Rh growth on Rh(111) by thermal ALD with alternating pulses of Rh(Cp)(COD) and HCOOH, doses: 10 Pa for 2 s then 100 Pa for 10 s, with 5 s purges, cod: 1,5-cyclooctadiene | a mean-field microkinetic model on rev-vdW-DF2 (worse than guessing on published processes) (remark: this model missed its lab check; the model has no sink for the precursor's carbon, so any that stays limits growth; no growth of Rh, with solid C favoured; that may be false, as this functional puts deposition too far uphill) | net Rh GPC at 100 °C: 0.00 atoms/nm² | net Rh GPC at 200 °C: 0.00 atoms/nm² | net Rh GPC at 300 °C: 0.00 atoms/nm² | net Rh GPC at 400 °C: 0.021 atoms/nm²